| Compound | Case | Functional | Remark | Zn 1s binding energy shift without final-state effects, relative to the Zn average in the defect-free film [eV] | Zn 1s binding energy shift in the initial-state approximation, relative to the same atom without the defect [eV] |
|---|---|---|---|---|---|
| amorphous InGaZnO4 of low density (4.75 g/cm³) | Zn atom (bonded to 3 O; 3.79 Å from the defect) at an O vacancy holding one H (charge -1; as H on metal; the missing O was bonded to 1 In, 1 Ga and 1 Zn; nearest metals In at 1.7 Å, Zn at 1.8 Å, Ga at 2.3 Å, In at 3.7 Å and In at 4.2 Å) | DFT (r2SCAN) | not checked against measurements; a learned potential made the glass; metals trap two of the electrons, and in HSE06 such forms are almost never as stable as charge +1; without the cell's charged background, about 0.2 eV higher per unit of positive charge; with the core hole its sign may differ | 0.86 | 0.05 |
| amorphous GaZnO_x (Ga/Zn = 1/5) | Zn atom (bonded to 3 O; 2.57 Å from the defect) at interstitial H (charge -1; as a hydroxyl; nearest metals Zn at 2.4 Å, Zn at 2.4 Å, Zn at 2.6 Å, Zn at 2.6 Å and Zn at 3.3 Å) | DFT (r2SCAN) | not checked against measurements; a learned potential made the glass; it may ionize in a larger cell; metals trap two of the electrons, and in HSE06 such forms are almost never as stable as charge +1; includes a lasting rearrangement of the glass; without the cell's charged background, about 0.2 eV higher per unit of positive charge; with the core hole its sign may differ | 0.56 | 0.17 |
| amorphous GaZnO_x (Ga/Zn = 1/2) | Zn atom (bonded to 4 O; 2.50 Å from the defect) at interstitial H (charge -1; as a hydroxyl; nearest metals Ga at 2.4 Å, Zn at 2.5 Å, Zn at 2.5 Å, Zn at 2.6 Å and Zn at 3.0 Å) | DFT (r2SCAN) | not checked against measurements; a learned potential made the glass; it may ionize in a larger cell; metals trap two of the electrons, and in HSE06 such forms are almost never as stable as charge +1; without the cell's charged background, about 0.2 eV higher per unit of positive charge; with the core hole its sign may differ | -0.02 | 0.11 |
| amorphous In-Ga-Zn oxide (In:Ga:Zn = 1:3:6) | Zn atom (bonded to 5 O; 3.74 Å from the defect) at an O vacancy holding two H (charge +2; as one H on metal and a hydroxyl; the missing O was bonded to 1 In, 1 Ga and 2 Zn; nearest metals Ga at 1.9 Å, Zn at 2.0 Å, Zn at 2.2 Å, In at 3.1 Å and Ga at 3.5 Å) | DFT (r2SCAN) | not checked against measurements; a learned potential made the glass; without the cell's charged background, about 0.2 eV higher per unit of positive charge; with the core hole its sign may differ | -0.01 | 0.06 |
| amorphous indium gallium zinc oxide with an atomic ratio of In:Ga:Zn = 1:1:4 | Zn atom (bonded to 4 O; 3.65 Å from the defect) at an O vacancy (charge 0; the missing O was bonded to 1 Ga and 2 Zn; nearest metals Zn at 1.5 Å, Ga at 1.6 Å, Zn at 1.8 Å, Zn at 3.4 Å and In at 3.6 Å) | DFT (r2SCAN) | not checked against measurements; a learned potential made the glass; with the core hole its sign may differ | -0.51 | 0.01 |
| amorphous In-Zn oxide (In:Zn = 1:3) | Zn atom (bonded to 5 O; 3.21 Å from the defect) at an O vacancy holding two H (charge 0; as two H on metals; the missing O was bonded to 1 In and 3 Zn; nearest metals Zn at 1.9 Å, Zn at 2.1 Å, Zn at 2.2 Å, In at 2.3 Å and Zn at 3.0 Å) | DFT (r2SCAN) | not checked against measurements; a learned potential made the glass; with the core hole its sign may differ | -0.17 | -0.04 |